According to r²SCAN+rVV10, tetragonal NaSbBr2Cl4 (P42/m, no. 84) has a density of states effective mass for electrons of 1.6 m₀, an effective conduction band density of states (300 K) of 5.3e+19 cm⁻³, an energy separation between the two lowest conduction bands of 0.02 eV, a hole effective mass mp* of 8.6 m₀, a valence band DOS mass of 13 m₀ and a VB effective density of states at room temperature of 1.2e+21 cm⁻³.